Computed values

trigonal C<sub>8</sub>Lu<sub>3</sub>Nb<sub>6</sub> (space group P-31m) | r²SCAN | crystallographic density D<sub>x</sub> 8.98 g/cc | decomposition energy (negative if stable) 63 meV atom⁻¹ | energy of cohesion 7.24 eV per atom | DOS at the Fermi level 0.40 per eV per atom
monoclinic Br<sub>5</sub>Pr<sub>3</sub>Si (space group C2/m) | r2SCAN+rVV10 | crystallographic density D<sub>x</sub> 4.72 g/cc | decomposition energy (negative if stable) 167 meV atom⁻¹
hexagonal C<sub>8</sub>Ge<sub>7</sub>V<sub>14</sub> (space group P-6m2) | r²SCAN | crystallographic density D<sub>x</sub> 6.51 g/cc | decomposition energy (negative if stable) 28 meV atom⁻¹ | energy of cohesion 5.78 eV per atom | DOS at the Fermi level 0.65 per eV per atom
LuNi (space group Cmcm) | r²SCAN | crystallographic density D<sub>x</sub> 10.53 g/cc | energy of cohesion 4.94 eV per atom | DOS at the Fermi level 0.63 per eV per atom
Cd9Te7Se2 (space group F222) | r2SCAN+rVV10 | crystallographic density D<sub>x</sub> 5.74 g/cc | decomposition energy (negative if stable) 8 meV atom⁻¹ | energy of cohesion 2.49 eV per atom
monoclinic Al<sub>2</sub>LiMg<sub>2</sub>PTe<sub>4</sub> (space group Cc) | r²SCAN | crystallographic density D<sub>x</sub> 3.72 g/cc | energy of cohesion 3.31 eV per atom
monoclinic AgK<sub>3</sub>O<sub>6</sub>Sn<sub>2</sub> (space group P2<sub>1</sub>) | r²SCAN | crystallographic density D<sub>x</sub> 4.49 g/cc | decomposition energy (negative if stable) 82 meV atom⁻¹ | energy of cohesion 3.94 eV per atom
trigonal BaO<sub>6</sub>SiTe (space group P312) | r2SCAN+rVV10 | crystallographic density D<sub>x</sub> 5.19 g/cc | energy of cohesion 5.31 eV per atom
Au17GaAl18S36 (space group P-6m2) | B3LYP | crystallographic density D<sub>x</sub> 5.70 g/cc
trigonal Cd<sub>3</sub>Ga<sub>3</sub>O<sub>14</sub>SbSi<sub>2</sub> (space group P321) | GGA-PBEsol | crystallographic density D<sub>x</sub> 5.70 g/cc | decomposition energy (negative if stable) 20 meV atom⁻¹
hexagonal B<sub>6</sub>SiTi<sub>4</sub> (space group P-6m2) | r²SCAN | crystallographic density D<sub>x</sub> 4.39 g/cc | decomposition energy (negative if stable) 45 meV atom⁻¹ | energy of cohesion 6.52 eV per atom | DOS at the Fermi level 0.17 per eV per atom
AgMg2GaSe4 (space group Pmn21) | r²SCAN | crystallographic density D<sub>x</sub> 4.39 g/cc | decomposition energy (negative if stable) 7 meV atom⁻¹ | energy of cohesion 3.41 eV per atom
rhombohedral Li<sub>3</sub>SSi (space group R-3m) | r²SCAN | crystallographic density D<sub>x</sub> 1.68 g/cc | decomposition energy (negative if stable) 31 meV atom⁻¹ | energy of cohesion 3.43 eV per atom
Ba3BeO3(O2) (space group Pma2) | GGA-PBEsol | crystallographic density D<sub>x</sub> 5.30 g/cc | decomposition energy (negative if stable) 76 meV atom⁻¹
K2Li3MnO4 (space group I41/acd) | r2SCAN+U | crystallographic density D<sub>x</sub> 2.69 g/cc | decomposition energy (negative if stable) 23 meV atom⁻¹
rhombohedral Ba<sub>7</sub>HfIn<sub>4</sub>O<sub>24</sub>Ta<sub>4</sub> (space group R3m) | r²SCAN | crystallographic density D<sub>x</sub> 7.90 g/cc | decomposition energy (negative if stable) 25 meV atom⁻¹ | energy of cohesion 6.25 eV per atom